amorphous HfO2 with 6.7 OH/nm², reaction O-H* + Hf(NMe2)4 → O-Hf(NMe2)3* + HNMe2 (Hf(NMe2)4 = tetrakis(dimethylamido)hafnium) at a full inhibitor layer of octylphosphonic acid (bound by OctPO3H2 + OH* → PC8H17O3* + H* + H2O; 5.0 per nm²), less one molecule per cell,, A = 1.19 nm², P = 10 Pa
functional: transition-state theory on rev-vdW-DF2//r2SCAN+rVV10
remark: not checked against measurements; from a constrained structure, not a true saddle; one patch of a glass that a learned potential made; the reference layer relaxed to a lower form; with estimated vibrations
log10 of the first-order rate constant for reaction of the adsorbed species, in s⁻¹, at 250 °C: -46.6

2×1-reconstructed Ge(100) with both atoms of each dimer terminated by one H apiece, reaction Ge-H* + PH2(tBu) → Ge-tBu* + PH3 (PH2(tBu) = (tert-butyl)phosphine), A = 1.28 nm², P = 10 Pa
functional: transition-state theory on optB88-vdW//r2SCAN+rVV10
remark: r2SCAN+rVV10 missed its lab check on sticking probabilities; from a constrained structure, not a true saddle; with estimated vibrations
log10 of the first-order rate constant for reaction of the adsorbed species, in s⁻¹, at 250 °C: -5.9

wurtzite-structure (B4) CoO(0001) with 5.7 bridging OH per nm², standing in for the native oxide of cobalt, reaction MoO2Cl2 → MoO2Cl* + Cl* at a full inhibitor layer of aniline (bound by aniline + OH* → C6H6N* + H2O; 3.6 per nm²), A = 1.40 nm², P = 10 Pa
functional: transition-state theory on rev-vdW-DF2//r2SCAN+rVV10
remark: not checked against measurements; a higher saddle may lie on the way; from a constrained structure, not a true saddle; this method nearly closes the oxide's gap; with estimated vibrations
log10 of the first-order rate constant for reaction of the adsorbed species, in s⁻¹, at 400 °C: 11.2

β-Si3N4(0001) slab with coverages of 6.0 nm⁻² for Si-H and 6.0 nm⁻² for NH, reaction N-H* + RuCp2 → N-Ru(C5H5)* + CpH (RuCp2 = bis(cyclopentadienyl)ruthenium), A = 1.50 nm², P = 10 Pa
functional: transition-state theory on rev-vdW-DF2//r2SCAN+rVV10
remark: this method missed its lab check on sticking probabilities; with estimated vibrations
log10 of the first-order rate constant for reaction of the adsorbed species, in s⁻¹, at 250 °C: -15.1

Si(100)-(2×1):NH2,H (one pair per dimer, NH2 confined to one side of the dimer row), reaction N-H* + Hf(MeCp)2Me(OMe) → N-Hf(MeCp)2Me* + MeOH (Hf(MeCp)2Me(OMe) = methoxo(methyl)bis(methylcyclopentadienyl)hafnium), A = 1.18 nm², P = 10 Pa
functional: transition-state theory on HSE06-D3(BJ)//r2SCAN+rVV10
remark: r2SCAN+rVV10 missed its lab check on sticking probabilities; a lower path may exist; crowded by its periodic images; with estimated vibrations
log10 of the first-order rate constant for reaction of the adsorbed species, in s⁻¹, at 250 °C: 1.5

bare ruthenium(0001), reaction [C6H17N2Si]* + HfCp2Me2 → Me* + [C6H17N2Si]Hf(C5H5)2Me* (HfCp2Me2 = bis(cyclopentadienyl)dimethylhafnium) at a full inhibitor layer of bis(dimethylamino)dimethylsilane (bound by SiMe2(NMe2)2 → SiC6H17N2* + ½ H2; 1.9 per nm²), less one molecule per cell,, A = 1.57 nm², P = 10 Pa
functional: transition-state theory on rev-vdW-DF2//r2SCAN+rVV10
remark: not checked against measurements; from a constrained structure, not a true saddle; with estimated vibrations
log10 of the first-order rate constant for reaction of the adsorbed species, in s⁻¹, at 250 °C: -5.4

amorphous Al2O3 with 7.2 OH/nm², reaction O-H* + GaCl3 → O-GaCl2* + HCl, A = 1.11 nm², P = 10 Pa
functional: transition-state theory on ωB97M-V//r2SCAN+rVV10
remark: r2SCAN+rVV10 missed its lab check on sticking probabilities; includes a surface proton's move; one patch of a glass that a learned potential made; other bonds change too; the saddle covers only part of the step; the slab has a lower form
log10 of the first-order rate constant for reaction of the adsorbed species, in s⁻¹, at 250 °C: -0.5

clean TiN (100) facet, reaction [C5H7O2]* + RuO4 → [C5H7O2]O2RuO2* at a full inhibitor layer of acetylacetone (enol) (bound by Hacac → C5H7O2* + ½ H2; 3.4 per nm²), A = 1.78 nm², P = 10 Pa
functional: transition-state theory on optB88-vdW//r2SCAN+rVV10
remark: not checked against measurements; each molecule is taken to wait as the bound ion; its electronic state is in doubt; the adsorbed precursor is ionized, so this holds only at about one per cell; with estimated vibrations
log10 of the first-order rate constant for reaction of the adsorbed species, in s⁻¹, at 250 °C: -0.7

bare tungsten(110), reaction Hf(NMe2)4 → Hf(NMe2)3* + NMe2* (Hf(NMe2)4 = tetrakis(dimethylamido)hafnium) at a full inhibitor layer of acetone (bound by acetone → C3H5O* + ½ H2; 4.7 per nm²), A = 1.48 nm², P = 10 Pa
functional: transition-state theory on optB88-vdW//r2SCAN+rVV10
remark: not checked against measurements; a structure isn't fully relaxed; from a constrained structure, not a true saddle; with estimated vibrations
log10 of the first-order rate constant for reaction of the adsorbed species, in s⁻¹, at 250 °C: -25.8

bare cubic-phase TaN(100) with a distortion, reaction HfCp(OMe)3 → C8H13HfO3* + H* (by C-H scission, with the H going to the surface's N; HfCp(OMe)3 = (cyclopentadienyl)trimethoxohafnium), A = 1.54 nm², P = 10 Pa
functional: transition-state theory on optB88-vdW//r2SCAN+rVV10
remark: r2SCAN+rVV10 missed its lab check on sticking probabilities; its electronic state is in doubt; the ideal slab's distortion is peculiar to this cell
log10 of the first-order rate constant for reaction of the adsorbed species, in s⁻¹, at 250 °C: 0.2

disordered RuO2 layer on Ru(0001), with 3.8 OH per nm² (a model of ruthenium's native oxide), reaction O-[C3H9Si]* + Ru(EtCp)2 → O-Ru(EtCp)* + [C3H9Si]EtCp (Ru(EtCp)2 = bis(ethylcyclopentadienyl)ruthenium) at a full inhibitor layer of (dimethylamino)trimethylsilane (bound by SiMe3(NMe2) + H* → SiC3H9* + C2H7N; 2.5 per nm²), A = 1.57 nm², P = 10 Pa
functional: transition-state theory on rev-vdW-DF2//r2SCAN+rVV10
remark: not checked against measurements; from a constrained structure, not a true saddle; its electronic state is in doubt; one patch of a glass that a learned potential made; with estimated vibrations
log10 of the first-order rate constant for reaction of the adsorbed species, in s⁻¹, at 250 °C: -28.8

methylated amorphous SiO2 (a model of SiOCH), with 2.8 Si-CH3 and 1.4 OH per nm², carrying the product of O-H* + CoCp(CO)2 → O-Co(CO)2* + CpH, reaction Co(CO)2* + H2 → CoH(CO)2* + H* (with that H on an atom that held the fragment), 1.45 nm² cell, gas at 10 Pa
functional: transition-state theory on HSE06-D3(BJ)//r2SCAN+rVV10
remark: not checked against measurements; one patch of a glass that a learned potential made; the slab may have a lower form; with estimated vibrations
log10 of the first-order rate constant for reaction of the adsorbed species, in s⁻¹, at 250 °C: 8.8

bare copper(111), reaction Ru(tmm)(CO)3 → Ru(tmm)(CO)2* + CO* (Ru(tmm)(CO)3 = tricarbonyl(trimethylenemethane)ruthenium) at a full inhibitor layer of 2,2,6,6-tetramethyl-3,5-heptanedione (enol) (bound by Hthd → C11H19O2* + ½ H2; 1.3 per nm²), A = 1.48 nm², P = 10 Pa
functional: transition-state theory on rev-vdW-DF2//r2SCAN+rVV10
remark: not checked against measurements; from a constrained structure, not a true saddle; the inhibitors move aside, over an unknown barrier; the top may be a constrained point on the way into the layer; with estimated vibrations
log10 of the first-order rate constant for reaction of the adsorbed species, in s⁻¹, at 250 °C: 6.1

bare molybdenum(110), reaction [C6H13S]* + MoO2Cl2 → Cl* + [C6H13S]MoO2Cl* at a full inhibitor layer of hexanethiol (bound by HexSH → C6H13S* + ½ H2; 5.9 per nm²), A = 1.54 nm², P = 10 Pa
functional: transition-state theory on rev-vdW-DF2//r2SCAN+rVV10
remark: not checked against measurements; from a constrained structure, not a true saddle; other bonds change too; the top may be a constrained point on the way into the layer; with estimated vibrations
log10 of the first-order rate constant for reaction of the adsorbed species, in s⁻¹, at 400 °C: -7.7

hydroxylated (0001) face of hexagonal La2O3 at an areal OH density of 10.0 nm⁻², reaction O-H* + Ru(EtCp)2 → O-Ru(EtCp)* + EtCpH (Ru(EtCp)2 = bis(ethylcyclopentadienyl)ruthenium) at a full inhibitor layer of aniline (bound by aniline + OH* → C6H6N* + H2O; 3.3 per nm²), A = 1.20 nm², P = 10 Pa
functional: transition-state theory on HSE06-D3(BJ)//r2SCAN+rVV10
remark: not checked against measurements; from a constrained structure, not a true saddle; the slab has a lower form; the surface has many forms, and lower ones may exist; with estimated vibrations
log10 of the first-order rate constant for reaction of the adsorbed species, in s⁻¹, at 250 °C: -43.4

hydroxylated monoclinic ZrO2(-111), with 4.5 bridging OH per nm², carrying the product of O-H* + MoO2Br2 → O-MoO2Br* + HBr, reaction MoO2Br* + H2 → MoHOBr(OH)*, A = 1.33 nm², P = 10 Pa
functional: transition-state theory on ωB97M-V//r2SCAN+rVV10
remark: not checked against measurements; with estimated vibrations
log10 of the first-order rate constant for reaction of the adsorbed species, in s⁻¹, at 250 °C: -6.4

amorphous TiO2 with 4.1 OH per nm², carrying the product of O-H* + Ru(chd)(CO)3 → O-Ru(CO)3(chd·H)*, reaction Ru(CO)3(chd·H)* + H2 → RuH(CO)3(chd·H)* + H* (with that H on an atom that held the fragment), 1.46 nm² cell, gas at 10 Pa
functional: transition-state theory on rev-vdW-DF2//r2SCAN+rVV10
remark: not checked against measurements; one patch of a glass that a learned potential made; the saddle may be that of another motion; with estimated vibrations
log10 of the first-order rate constant for reaction of the adsorbed species, in s⁻¹, at 250 °C: 0.4

Si0.5Ge0.5(100)-(2×1), with one H on each dimer atom, reaction Si-H* + HfCp(NMe2)3 → Si-Hf(C5H5)(NMe2)2* + HNMe2 (HfCp(NMe2)3 = (cyclopentadienyl)tris(dimethylamido)hafnium), 1.22 nm² cell, gas at 10 Pa
functional: transition-state theory on ωB97M-V//r2SCAN+rVV10
remark: r2SCAN+rVV10 missed its lab check on sticking probabilities; one random arrangement of the alloy; with estimated vibrations
log10 of the first-order rate constant for reaction of the adsorbed species, in s⁻¹, at 250 °C: 5.1